First-principles data

AuNi2La3 [P4/mmm] by HISS → calculated band gap 0.0 eV
BiRb2OF5 [I4mm] by SevenNet-0 (machine-learned potential) (remark: without LO-TO splitting) → highest zone-center phonon frequency 616 cm⁻¹
PtZrHfS6 [Cm] by DFT-HSE06 → calculated band gap 1.9 eV
HfCa6O8 [Fm-3m] by SCAN (remark: doubtful: it includes the strain energy of another functional's geometry) → formation energy -3.4 eV per atom